Computed values

KIrSe2 in R-3m
functional: GW (G₀W₀@HSE06)
calculated band gap: 2.0 eV

hexagonal Ti₃Te₄ in P6₃/m, no. 176
functional: hybrid DFT (HSE06)
calculated band gap: 0.0 eV

tetragonal ZrPd₅Ga in P4/mmm, no. 123, -2% uniaxial deformation along [001]
functional: HISS
calculated band gap: 0.0 eV

C9H6CrO3 in P21/m
functional: DD-RSH-CAM
calculated band gap: 6.1 eV